First-principles data

r2SCAN predicts that C_i in bcc W at the asymmetric Σ75 GB (3 -4 0)/(2 -11 10), 52.2° (position 1 in the MLIP stability order of 135 sites (most stable = 1), coverage of 0.66 solute atoms per nm²) (remark: not checked against measurements) has a binding energy relative to the solute's most stable bulk W site, negative when bound of -2.72 eV.